With DFT-r2SCAN, we obtain for tetragonal ZnPtZr6 [I4/mmm] an unscreened plasma frequency of 2.86 eV, a Fermi-surface rms average of vF of 3.11 ×10⁵ m/s, a bulk resistivity × electron mean free path of 20.5 ×10⁻¹⁶ Ω m², a smallest principal plasma frequency of 2.64 eV, a max. plasma freq. of 2.96 eV and a figure of merit ρλ along the optimal transport axis of 18.9 ×10⁻¹⁶ Ω m².
With DFT-r2SCAN, we obtain for orthorhombic Au2CoLa5 [Pbam] an unscreened plasma frequency of 2.27 eV, a Fermi-surface rms average of vF of 2.29 ×10⁵ m/s, a bulk resistivity × electron mean free path of 23.7 ×10⁻¹⁶ Ω m², a smallest principal plasma frequency of 1.84 eV, a max. plasma freq. of 2.80 eV and a figure of merit ρλ along the optimal transport axis of 17.1 ×10⁻¹⁶ Ω m².
With DFT-r2SCAN, we obtain for cubic Cu4IrZr [F-43m] an unscreened plasma frequency of 3.50 eV, a Fermi-surface rms average of vF of 2.72 ×10⁵ m/s and a bulk resistivity × electron mean free path of 11.7 ×10⁻¹⁶ Ω m².
Calculations on monoclinic Bi2Pd2Ca [P21/m] with DFT-r2SCAN yield an unscreened plasma frequency of 3.91 eV, a Fermi-surface rms average of vF of 5.51 ×10⁵ m/s, a bulk resistivity × electron mean free path of 18.9 ×10⁻¹⁶ Ω m², a smallest principal plasma frequency of 2.63 eV, a max. plasma freq. of 4.56 eV and a figure of merit ρλ along the optimal transport axis of 13.5 ×10⁻¹⁶ Ω m².
With DFT-r2SCAN, we obtain for ThZn3Ga [I4mm] an unscreened plasma frequency of 4.62 eV, a Fermi-surface rms average of vF of 7.06 ×10⁵ m/s, a bulk resistivity × electron mean free path of 17.0 ×10⁻¹⁶ Ω m², a smallest principal plasma frequency of 4.41 eV, a max. plasma freq. of 4.71 eV and a figure of merit ρλ along the optimal transport axis of 16.9 ×10⁻¹⁶ Ω m².
Calculations on tetragonal Ga4Ni3Co [I4/mmm] with DFT-r2SCAN yield an unscreened plasma frequency of 5.35 eV, a Fermi-surface rms average of vF of 6.52 ×10⁵ m/s, a bulk resistivity × electron mean free path of 11.9 ×10⁻¹⁶ Ω m², a smallest principal plasma frequency of 3.81 eV, a max. plasma freq. of 5.97 eV and a figure of merit ρλ along the optimal transport axis of 9.56 ×10⁻¹⁶ Ω m².
With DFT-r2SCAN, we obtain for cubic SnAlTa6 [Pm-3] an unscreened plasma frequency of 4.07 eV, a Fermi-surface rms average of vF of 2.81 ×10⁵ m/s and a bulk resistivity × electron mean free path of 9.04 ×10⁻¹⁶ Ω m².
Calculations on MnAl [P4/nmm] with DFT-r2SCAN yield an unscreened plasma frequency of 4.07 eV, a Fermi-surface rms average of vF of 4.79 ×10⁵ m/s, a bulk resistivity × electron mean free path of 14.8 ×10⁻¹⁶ Ω m², a smallest principal plasma frequency of 2.95 eV, a max. plasma freq. of 4.53 eV and a figure of merit ρλ along the optimal transport axis of 12.1 ×10⁻¹⁶ Ω m².
With DFT-r2SCAN, we obtain for tetragonal AuMg2Ge [P4/mmm] an unscreened plasma frequency of 9.16 eV, a Fermi-surface rms average of vF of 13.8 ×10⁵ m/s, a bulk resistivity × electron mean free path of 8.44 ×10⁻¹⁶ Ω m², a smallest principal plasma frequency of 8.09 eV, a max. plasma freq. of 9.65 eV and a figure of merit ρλ along the optimal transport axis of 7.74 ×10⁻¹⁶ Ω m².
Calculations on tetragonal AuMg2BaGe [I4mm] with DFT-r2SCAN yield an unscreened plasma frequency of 4.15 eV, a Fermi-surface rms average of vF of 6.56 ×10⁵ m/s, a bulk resistivity × electron mean free path of 19.3 ×10⁻¹⁶ Ω m², a smallest principal plasma frequency of 3.84 eV, a max. plasma freq. of 4.71 eV and a figure of merit ρλ along the optimal transport axis of 18.3 ×10⁻¹⁶ Ω m².
With r2SCAN+rVV10, we obtain for rhombohedral ZrTeS [R3m] an unscreened plasma frequency of 0.58 eV, a Fermi-surface rms average of vF of 2.54 ×10⁵ m/s, a bulk resistivity × electron mean free path of 422 ×10⁻¹⁶ Ω m², a smallest principal plasma frequency of 0.24 eV, a max. plasma freq. of 0.69 eV and a figure of merit ρλ along the optimal transport axis of 312 ×10⁻¹⁶ Ω m².
With r2SCAN+U, we obtain for monoclinic Ru4Mn2BaO11 [C2/c] an unscreened plasma frequency of 1.11 eV, a Fermi-surface rms average of vF of 1.37 ×10⁵ m/s, a bulk resistivity × electron mean free path of 59.9 ×10⁻¹⁶ Ω m², a smallest principal plasma frequency of 0.87 eV, a max. plasma freq. of 1.31 eV and a figure of merit ρλ along the optimal transport axis of 45.9 ×10⁻¹⁶ Ω m².